Simulation summary

formula & symmetry & system & theory & remark & result \\
\hline
trigonal LiNbO3 & - & Ce(Li) & hybrid DFT (HSE06) & this charge state isn't settled & distance from the Ce atom to its nearest neighbour, O (charge +1) 2.24 Å; displacement of the Ce atom from the lattice site (charge +1) 0.60 Å; distance from the Ce atom to its nearest neighbour, O (charge -1) 2.21 Å; displacement of the Ce atom from the lattice site (charge -1) 0.53 Å; distance from the Ce atom to its nearest neighbour, O (charge -2) 2.22 Å; displacement of the Ce atom from the lattice site (charge -2) 0.54 Å \\
zinc indium gallium oxide ZnInGaO4 & No. 160 & Ce(Zn) & DFT (r2SCAN) & this charge state isn't settled & distance from the Ce atom to its nearest neighbour, O (charge +1) 2.16 Å; displacement of the Ce atom from the lattice site (charge +1) 0.07 Å \\